ωB97M-V/C-PCM//B3LYP-D4 run on reaction SiF3(NHSiH3) + H3PO4 → SiH3(NH2) + SiF3(OP(O)(OH)2) in water, undissociated molecules at 1 mol/L in pure water, no explicit solvent (remark: checked against only a few measurements) finished: Gibbs free energy of reaction at 25 °C = -10.7 kJ/mol
rev-vdW-DF2 run on OH-covered (0001) face of α-Al2O3 bearing 15.3 bridging OH groups per square nanometre, ordered monolayer of the silanetriol C8H20O3Si (O-H* + R-Si(OH)3 → O-Si(OH)2R* + H2O, R = octyl), 5.11 molecules per nm², 1 per cell (remark: not checked against measurements; the silanes aren't cross-linked) finished: ΔE_rxn per molecule (vs uncoated surface + gas, negative if favourable) = -0.57 eV, grafting energy per unit area from the vapour onto the ungrafted surface (negative = favourable) = -2.9 eV/nm²
DFT (PBEsol) run on coherent interface of Rh(111) with Ru(0001), matched at 1:1 surface cells, rotated by 0°, Ru strained by -0.6% and -0.6% (remark: not checked against measurements; an idealized interface) finished: cleavage energy within the Rh, with the interfacial Rh layer remaining attached = 4.70 J/m²
PBEsol (partly with r²SCAN force constants) + T-matrix and Boltzmann transport run on 4H-SiC (No. 186), F_{i}, 4H polytype, charge -1, no free-carrier scattering, 1e20 defects/cm³ (remark: the same calculation in r2SCAN missed its lab check on dopants that give free carriers; the defect's scattering is probably a little low; from a small supercell, whose images affect the defect strongly) finished: average phonon-defect scattering rate at 2 THz = 0.15 ns⁻¹, average phonon-defect scattering rate at 3 THz = 0.75 ns⁻¹, average phonon-defect scattering rate at 4 THz = 2.4 ns⁻¹, average phonon-defect scattering rate at 6 THz = 14 ns⁻¹, average phonon-defect scattering rate at 8 THz = 51 ns⁻¹, average phonon-defect scattering rate at 12 THz = 63 ns⁻¹
r²SCAN ΔSCF run on amorphous Ga2O3, Ga atom (with a share of the trapped electrons; neighbours O at 1.96, 1.97, 1.98 and 2.17 Å; nearest metal Ga at 2.52 Å; 1.72 Å from the defect) at an O vacancy (charge 0; the missing O was bonded to 3 Ga; nearest metals Ga at 1.3 Å, Ga at 1.7 Å, Ga at 2.4 Å, Ga at 3.3 Å and Ga at 3.7 Å) (remark: not checked against measurements; a learned potential made the glass) finished: Ga 2p core-level binding energy shift relative to the Ga average in the defect-free film = -0.36 eV
r²SCAN-D4/SMD//B3LYP-D4 with no outer waters run on the aqueous conversion of [Co(C2H3O2)(H2O)5]²⁺ (octahedral, singlet, ligand bound by 1 carboxyl O) to [Co(C2H4O2)(OH)(H2O)4]²⁺ (octahedral, quintet, ligand bound by 1 carboxyl O, protonated at carboxyl O), balanced by liquid water; ligand, in any protonation state: acetate (remark: not checked against measurements) finished: standard Gibbs energy change (ΔG°, 25 °C) = 38.1 kJ/mol
ωB97M-V//ωB97X-D3(BJ) run on gas-phase dissociation PhNMe2⁺ → Ph + NMe2⁺, parent molecule: N,N-dimethylaniline (remark: not checked against measurements; a ground state's spin is unsure; the ion is taken intact, though it has a lower isomer) finished: 0 K dissociation energy = 5.70 eV
r2SCAN meta-GGA run on a-InGaZnO4 obtained at a quenching rate of 270 K ps⁻¹, O atom (bonded to 2 In, 1 Ga and 1 Zn; 2.87 Å from the defect) at an O vacancy holding two H (charge 0; as two H on metals; the missing O was bonded to 2 In and 2 Zn; nearest metals Zn at 1.8 Å, Zn at 2.0 Å, In at 2.2 Å, Ga at 3.4 Å and Ga at 3.5 Å) (remark: not checked against measurements; a learned potential made the glass; includes a lasting rearrangement of the glass; with the core hole its sign may differ) finished: initial-state O 1s core-level shift (CLS) from the mean O binding energy in the defect-free film = -0.10 eV, ΔEB(O 1s, initial state) with respect to the same site in the defect-free cell = -0.17 eV
PBEsol + transition-state theory with r²SCAN vibrations run on adsorbed molybdenum atom on the (110) facet of bcc molybdenum, ideal cut (remark: the same calculation in r2SCAN missed its lab check) finished: log₁₀(D⊥ / cm² s⁻¹) of the defect at 300 °C, perpendicular to [001] = -7.8, log10 δD_s (cm³/s) at 100 °C, ⊥ [001] = -35.1, log10 δD_s (cm³/s) at 300 °C, ⊥ [001] = -26.3, log10 δD_s (cm³/s) at 400 °C, ⊥ [001] = -23.8
r²SCAN+rVV10 run on a-SiO2 with 4.1 F/nm², full inhibitor layer of (dimethylamino)trimethylsilane (bound by SiMe3(NMe2) → SiC3H9* + C2H6N*, opening a bond of the surface), 1.45 nm² cell, 0.7 molecules per nm² (remark: one more molecule would fit; one patch of a glass that a learned potential made; sensitive to the site; the slab has a lower form; this layer may not form) finished: fraction of surface area covered by the molecules' vdW spheres = 0.35, diameter of the largest pinhole in the layer = 6.2 angstrom, average adsorbate height above the surface (to the top atom of each molecule) = 2.3 angstrom
r2SCAN meta-GGA run on amorphous NbN with one Nb atom replaced by Ir, mean over sites (remark: not checked against measurements; a learned potential made the glass; some hops differ from the host atom's; some hops end in hardly any well; some hops don't start from their lowest state; sites were chosen for an easy hop of the host's atom) finished: activation energy of the vacancy hop relative to that of Nb itself (difference in barriers minus vacancy binding) = 0.09 eV
HISS run on wurtzite GaN, Os_{Ga}, net spin 1 μB at charge +2 and 0 μB at charge +1 (remark: this method missed its lab check) finished: (+2/+1) defect level above the top of the valence band = 1.23 eV, (+2/+1) defect level below the bottom of the conduction band = 2.83 eV
r²SCAN+rVV10 on rev-vdW-DF2 geometries run on pristine Co(0001), ordered monolayer of the carboxylic acid C5H10O2 (R-COOH → RCOO* + ½ H2, R = butyl), 4.76 molecules per nm², 1 per cell (remark: this kind of calculation missed its lab check; such changes were mostly too negative) finished: WF shift vs. uncoated substrate = -1.66 eV
harmonic transition-state theory on rev-vdW-DF2 run on reaction Rh(Cp)* → Rh(cyclo[CCHCHCHCH])* + H* on Rh(111) (remark: this method missed its lab check on barriers) finished: log10 kf(200 °C) in s⁻¹ = 2.3, log10 kf(300 °C) in s⁻¹ = 4.1, log10 kf(400 °C) in s⁻¹ = 5.4, log10(k_rev/s⁻¹) at 300 °C, per site at unit coverages = 3.4
optB88-vdW//r²SCAN+rVV10 run on OH-covered Cu2O(100) (5.6 bridging OH per nm²), a model for native Cu oxide, reaction O-H* + AlMe3 → O-AlMe2* + CH4 (AlMe3 = trimethylaluminium), 1.43 nm² cell (remark: r2SCAN+rVV10 missed its lab check on barriers) finished: activation energy Ea referenced to the adsorbed state = 0.48 eV, ETS relative to the separated reactants = -0.83 eV
RPBE on r²SCAN geometries run on N1 Ta2 (No. 162), solute Mo atoms, rich limits set by the pure elements or spontaneous vacancies, ignoring other compounds (remark: the same calculation in r2SCAN missed its lab check) finished: Q (V_Ta mechanism, equilibrium, Ta-rich, from the most stable site) = 5.45 eV, equilibrium Ea for Ta-vacancy-assisted diffusion from the ground-state site, N-rich = 4.28 eV